Calculated properties

With PBEsol on HSE06 geometries, we obtain for C<sub>O</sub>–C<sub>O</sub> in monoclinic ZrO<sub>2</sub> (space group No. 14) (defect charge -1, S = 1/2, O positions (4 × Zr, d<sub>avg</sub> = 2.21 Å) and (3 × Zr, d<sub>avg</sub> = 2.09 Å), ~C1 point symmetry) (remark: this charge is never the stable one) a net spin on all the C atoms of 0.49 electrons, a net spin on all the O atoms of 0.18 electrons and a net spin on all the Zr atoms of 0.33 electrons.
Calculations on the HO<sub>2</sub>⁻-mediated cleavage of the Si-N bond of the silicon nitride cluster model Si(NHSiH<sub>3</sub>)<sub>2</sub>(NH<sub>2</sub>)-NH<sub>2</sub> in water, the O-O bond of HO<sub>2</sub>⁻ staying intact (3 additional explicit water molecules, 1 M etchant, associative mechanism) with ωB97M-V/C-PCM//B3LYP-D4 (remark: this method missed its lab check; in ωB97M-V/SMD it lies below a neighboring minimum, so is no barrier from that side) yield a Gibbs energy of the third transition state relative to the separated reactants (Si-N breaks, 25 °C) of 20.6 kJ/mol.
Calculations on a C atom (bonded to 3 F and C; one of 2 alike) of intact adsorbed hexafluoroacetylacetone (enol) on amorphous Si<sub>2</sub>N<sub>2</sub>O terminated with 1.7 NH<sub>2</sub>, 3.4 OH and 3.4 NH per nm² (adsorbate coverage of 0.85 per nm²) with PBEsol ΔSCF on r2SCAN+rVV10 geometries (remark: its lab check passed, but had no case like this; one small patch, and a learned potential made the glass; the surface is metastable, as it has a lower form; at best metastable, as a reacted form is lower) yield a core-level C 1s binding energy (from the vacuum level of the adsorbate-free surface, calibrated to one measured line) of 297.09 eV.
Calculations on P_W substitutional defect at the coincidence-site interface of tetragonal-phase WSi<sub>2</sub>(110) and N-terminated TiN(111) (one solute per 0.71 nm² of interface, lattice-matched at 4:9 surface cells with a 0.2° twist, mismatch strain of 1.2% and 0.4% taken up by TiN) with r2SCAN (remark: not checked against measurements; an idealized interface, with no sites tried inside the TiN; may depend strongly on the coverage; the fracture surfaces are metastable) yield a free-surface segregation energy from a substitutional site in bulk WSi2 (negative if bound) (solute on the WSi2 fracture surface) of -8.14 eV.
Calculations on an In atom (bonded to 5 O; 3.57 Å from the defect) at interstitial H (charge +1; as a hydroxyl; nearest metals Zn at 2.5 Å, In at 2.6 Å, In at 2.7 Å, In at 3.1 Å and Zn at 3.1 Å) in amorphous In-Zn-O with In:Zn = 2:1 with LAK on r2SCAN geometries (remark: such values missed their lab check, which had only other elements; a learned potential made the glass; includes a lasting rearrangement of the glass) yield a quadrupole coupling C_Q of ¹¹⁵In of 273 MHz.
With r2SCAN, we obtain for a Ga atom (bonded to 5 O; 2.48 Å from the defect) at interstitial H (charge +1; as a hydroxyl; nearest metals Ga at 2.5 Å, Ga at 2.5 Å, Ga at 2.8 Å, Ga at 2.9 Å and Ga at 3.2 Å) in Ga<sub>2</sub>O<sub>3</sub> in the amorphous phase (remark: such values missed their lab check; a learned potential made the glass; includes a lasting rearrangement of the glass) a quadrupole coupling C_Q of ⁷¹Ga of -9.5 MHz and a field-gradient asymmetry η of 0.77.
With HSE06, we obtain for Be on In's site next to P on In's site in zinc-blende InP (space group F-43m) (in its lowest form at each charge) a lowest principal value of the elastic dipole (positive if it expands the crystal) (charge 0) of -19.1 eV, a middle principal value of the elastic dipole (positive if it expands the crystal) (charge 0) of -18.7 eV and a highest principal value of the elastic dipole (positive if it expands the crystal) (charge 0) of -9.5 eV.
With r2SCAN+rVV10, we obtain for the non-polar Pbcn phase of Hf<sub>0.5</sub>Zr<sub>0.5</sub>O<sub>2</sub> with 6.25% of the cations replaced by Sr and 12.5% by Nb (unstressed, disorder represented by a single Hf<sub>13</sub>Zr<sub>13</sub>Nb<sub>4</sub>Sr<sub>2</sub>O<sub>64</sub> quasirandom cell) an effective coordination number of Sr of 7.0, a mean bond length of Sr of 2.449 Å, an effective coordination number of O of 2.8 and a mean bond length of O of 2.080 Å.
With r2SCAN+rVV10, we obtain for NH<sub>2</sub> on unpassivated InAs(110) (adsorbed as the whole molecule, 0.64 per square nanometre) a deformation energy of the surface of 1.78 eV, a deformation energy of the adsorbate of 0.01 eV, an interaction energy of the deformed adsorbate and surface of -3.30 eV, a nonlocal dispersion term of the adsorption energy of -0.12 eV, a zero-point energy change on adsorption of 0.18 eV and a highest harmonic wavenumber of the adsorbate of 3494 cm-1.
Calculations on Sn<sub>Hf</sub>–Zr<sub>Hf</sub> in monoclinic HfO<sub>2</sub> (defect charge of 0) with r2SCAN yield a Bader charge of O (one atom 0.7 Å from the defect's centre) of -1.29 e, a Bader charge of O (one atom 2.3 Å from the defect's centre) of -1.30 e, a Bader charge of O (one atom 2.4 Å from the defect's centre, the lower in value of 2 sorts there) of -1.36 e, a Bader charge of O (one atom 2.4 Å from the defect's centre, the higher in value of 2 sorts there) of -1.29 e, a Bader charge of Hf (one atom 2.8 Å from the defect's centre) of 2.65 e and a Bader charge of O (one atom 2.9 Å from the defect's centre, the lower in value of 2 sorts there) of -1.36 e.
Calculations on a bilayer of boron phosphide on MoSSe (Se-Mo-S from the bottom) midway between AbA Bc and AbA Ca stacking (stacking sequence read from the bottom up, capital letters denote anions, lattice-matched by strain) with r2SCAN+rVV10 (remark: not checked against measurements) yield an energy relative to AbA Bc stacking of 23.49 meV per unit cell, an interlayer spacing between the facing atomic planes of 3.511 Å and an electrostatic potential step (vacuum above minus below) of -564.5 mV.
Calculations on an O dangling bond (backed by one Si) with added CH3 (charge 0; 4.8 Å into the amorphous SiO2 from the interface; nearest its centre are C at 0.1 Å, H at 1.1 Å and H at 1.1 Å) in a stack of (001)Si/SiO<sub>2</sub> structure with PBEsol on HSE06 geometries (remark: atoms' shifts narrowly missed their lab check; one small model of the interface) yield an initial-state Si 2p binding-energy shift caused by the defect (one atom 3.5 Å from the defect's centre) of 0.03 eV, an initial-state O 1s binding-energy shift caused by the defect (one atom 3.5 Å from the defect's centre) of 0.08 eV, an initial-state Si 2p binding-energy shift caused by the defect (mean over 2 atoms 3.6 Å from the defect's centre) of 0.01 eV, an initial-state O 1s binding-energy shift caused by the defect (one atom 3.6 Å from the defect's centre) of 0.05 eV, an initial-state O 1s binding-energy shift caused by the defect (one atom 3.7 Å from the defect's centre, the lower in value of 2 sorts there) of -0.08 eV and an initial-state O 1s binding-energy shift caused by the defect (one atom 3.7 Å from the defect's centre, the higher in value of 2 sorts there) of 0.10 eV.
Calculations on an adlayer of AlF on Al-terminated NiAl(100) (1.0 nm² cell) with RPBE//rev-vdW-DF2 (remark: not checked against measurements) yield a mean adsorption energy per adsorbate (negative if bound) (1.0 per nm²) of -2.34 eV, a mean adsorption energy per adsorbate (negative if bound) (4.0 per nm²) of -2.01 eV, a mean adsorption energy per adsorbate (negative if bound) (8.0 per nm²) of -1.89 eV, a mean adsorption energy per adsorbate (negative if bound) (10.0 per nm²) of -1.82 eV, a mean adsorption energy per adsorbate (negative if bound) (11.0 per nm²) of -1.75 eV and a mean adsorption energy per adsorbate (negative if bound) (12.1 per nm²) of -1.62 eV.
With r2SCAN, we obtain for a periodically ordered alloy containing 1 P_W per 16 W lattice sites in W (space group No. 229) (W<sub>15</sub>P cell in Pm-3m, no net charge) (remark: good to about 1 Å³) a volume change per P atom (from the pure host) of -4.3 Å³.
Calculations on an ordered monolayer of the thiol C4H10S (R-SH → RS* + ½ H2, R = butyl) on bare Al(111) (4.15 molecules per nm², 2 per cell) with r2SCAN+rVV10 on rev-vdW-DF2 geometries (remark: not checked against measurements; a thicker slab binds a little more weakly) yield a reaction energy per molecule (from the uncoated surface and the gas, negative if favourable) of -1.40 eV.
Calculations on yttrium diffusion by exchange with a vacancy in TaN (space group No. 189) (replacing tantalum, with a tantalum-site vacancy as its partner) with r2SCAN (remark: not checked against measurements; may not be converged with the cell's size) yield a solute-vacancy binding energy (positive if they attract) of -0.37 eV.
Calculations on the reaction Ru(hfac)2(CO)2* → Ru(hfac)2(CO)* + CO* on Ru(0001) precovered with 5.0 O per nm² (1.59 nm² cell, hfac: hexafluoroacetylacetonate) with harmonic transition-state theory on optB88-vdW//rev-vdW-DF2 (remark: the same calculation in rev-vdW-DF2 missed its lab check on clean surfaces' barriers; any barrier to entering the layer is left out; may be too fast, as any rise to the separated fragments isn't counted) yield a log10 of the reaction probability per collision from the gas (300 °C, if the layer doesn't block it) of 0.0.
With r2SCAN+rVV10, we obtain for an Mo adatom at a close-packed step on Mo(110) with Cu at alternate step-edge sites (remark: this method missed its lab check on barriers; the adatom is metastable, as it's lower once it enters or rearranges the surface; the slab's magnetism may be an artefact; the added element's arrangement is assumed) a barrier for descending the step by exchange, from its upper edge of 0.411 eV and a Ehrlich-Schwoebel barrier by exchange (descent saddle less terrace saddle) of 0.345 eV.
With r2SCAN, we obtain for Zn<sub>Cu</sub>–V<sub>Cu</sub> in cuprite (Cu<sub>2</sub>O) (defect charge of 0) (remark: such values missed their lab check) an initial-state O 1s binding-energy shift from the perfect crystal (mean over 4 atoms 2.0 Å from the defect's centre) of -0.25 eV.
Calculations on the etch reaction ScF3(s) + 2 N2H4(g) → ScF3(N2H4)2(g) of bulk ScF3 (space group Pm-3m) with r2SCAN+rVV10 yield an overall reaction energy per atom removed of 1.02 eV.
With r2SCAN+rVV10, we obtain for the etch step (*O)2SiF(OH) + HF(g) + H2O(g) → (*O)2SiF2 + H2O(g) + H2O(g) (HF replacing OH, with H2O as the proton's relay) on α-quartz SiO<sub>2</sub>(0001) slab at a geminal hydroxyl coverage of 9.7 OH/nm² (cell area 1.44 nm²) a highest occupied level of the slab (before the step, relative to vacuum) of -8.19 eV, a lowest unoccupied level of the slab (before the step, relative to vacuum) of -1.93 eV, a highest occupied level of the slab (after the step, with any gaseous product gone, relative to vacuum) of -8.16 eV and a lowest unoccupied level of the slab (after the step, with any gaseous product gone, relative to vacuum) of -1.94 eV.
Calculations on the reaction CH3* + H* → CH4(g) (recombinative desorption) at two bonded surface atoms (Ga-CH3 and P-H) on otherwise clean GaP(110) (1.25 nm² cell) with RPBE//r2SCAN+rVV10 (remark: r2SCAN+rVV10 missed its lab check on barriers; a higher saddle may lie on the way) yield an activation barrier of 1.75 eV and a reverse barrier (from the adsorbed products) of 1.98 eV.
Calculations on vanadium replacing tin in cassiterite (SnO<sub>2</sub>) (total spin moment of 1 μB in the +2 charge state and 0 μB in the +1 charge state) with DD-r2SCAN yield a mass-weighted displacement ΔQ between the charge states (+2/+1) of 3.87 amu^½ Å and a largest displacement of an atom between the charge states (+2/+1) of 0.28 Å.
Calculations on Mo–O bond cleavage in MoO<sub>2</sub>(OH)-OMoO<sub>2</sub>OH (a cluster model of MoO<sub>3</sub>) by F⁻ in aqueous solution (2 added explicit waters, c(etchant) = 1 mol/L, via initial addition of the new group to the metal) with B3LYP-D4/C-PCM (remark: this method missed its lab check; the metal has fewer neighbors than in many solids, so may react far more easily than its film; the metal may hold too few waters; ωB97M-V's barriers on metals are below measured ones; forms with a further bridge, which can be much lower, were left out) yield a Gibbs energy rise at 25 °C (between the two points that set ωB97M-V's barrier) of 29.9 kJ/mol.
With r2SCAN, we obtain for a periodically ordered alloy containing 1 Co_Ti per 8 Ti lattice sites in TiN (space group No. 225) (neutral Ti7CoN8 cell of symmetry Fm-3m, in tension along [100], other stresses relaxed) a transverse strain (along [010], at 15% tensile strain) of -2.3 %, a transverse strain (along [010], at 17.5% tensile strain) of -2.6 % and a transverse strain (along [010], at 20% tensile strain) of -2.9 %.
Calculations on an O atom (bonded to 1 In and 3 Zn at 1.96 to 2.12 Å) in amorphous In-Zn-O with In:Zn = 1:5 (pristine, quenched model 6) with LAK on r2SCAN geometries (remark: such values missed their lab check; a learned potential made the glass; the sign means little, as η is near 1) yield a quadrupole coupling C_Q of ¹⁷O of -1.04 MHz.
Calculations on missing O atom near the interface of amorphous La<sub>2</sub>O<sub>3</sub> with amorphous HfO<sub>2</sub> (layer: amorphous HfO<sub>2</sub>, distance from interface 1: 4.3 Å, bonded atoms: 3 Hf) with TASK (remark: one site in one model; shallow levels aren't counted; a nearby site is lower; a lower state of another sort isn't counted; includes a wider rearrangement of the stack; a lower structure may be missing) yield a stable charge with the Fermi level at the VBM of amorphous La2O3 of 2 e and a stable charge with the Fermi level at the CBM of amorphous La2O3 of 0.00 e.
Calculations on a single V atom adsorbed on Rh(110) with RPBE (remark: the same calculation in r2SCAN+rVV10 missed its lab check on barriers; the adatom is metastable, as it's lower once it enters or rearranges the surface; functionals disagree on its spin) yield a hopping diffusion barrier in the easiest direction of 0.118 eV, a hopping diffusion barrier in the second easiest direction of 1.199 eV and a barrier for exchange with a surface atom of 0.152 eV.
Calculations on the reaction Ti(C6H6)2* → Ti(cyclo[CCHCHCHCHCH])(C6H6)* + H* on Si-terminated C54-TiSi2(111) precovered with 7.7 CH3 per nm² (supercell area of 1.82 nm²) with optB88-vdW//rev-vdW-DF2 (remark: the same calculation in rev-vdW-DF2 missed its lab check on clean surfaces' barriers; the surface itself rearranges; the layer rearranges into a higher form than its reference, and a lower one may exist; the barrier may be too low, as DFT didn't follow the whole path; it binds differently on the clean surface) yield an energy of the transition state less that on the clean surface, both relative to the gas of 2.14 eV.
With TASK on r2SCAN geometries, we obtain for Zn<sub>2</sub>SnO<sub>4</sub> (P<sub>4122</sub>) with Ge/(Ge+Sn) = 6.25% (7.7×10²⁰ cm⁻³) (periodic neutral impurities, r2SCAN lattice of the undoped host, spin-orbit coupling neglected) (remark: not checked against measurements) a number of free carriers per dopant in the host's bands of 0.00.
With PBEsol on r2SCAN geometries, we obtain for dissolved La in Pd2Si (space group P-62m) (rich limits set by the pure elements or spontaneous vacancies, ignoring other compounds) (remark: the same calculation in r2SCAN missed its lab check; this route is in doubt) an equilibrium activation energy of diffusion by Pd vacancies, from its most stable site (Pd-rich) of 4.22 eV and an equilibrium activation energy of diffusion by Pd vacancies, from its most stable site (Si-rich) of 1.46 eV.
With LC-ωPBE-D3(BJ)/SMD//B3LYP-D4 with no outer waters and a literature proton hydration energy, we obtain for the aqueous acid–base equilibrium [Sn(C<sub>3</sub>H<sub>2</sub>O<sub>4</sub>)(H<sub>2</sub>O)<sub>2</sub>] ⇌ [Sn(C<sub>3</sub>H<sub>2</sub>O<sub>4</sub>)(OH)]⁻ + H⁺ + H<sub>2</sub>O (ligand, in any protonation state: malonate) (remark: the same calculation in ωB97M-V/SMD missed its lab check; the method's mean absolute error on like measurements is 4.1 log units) a pKa at 25 °C of 3.1.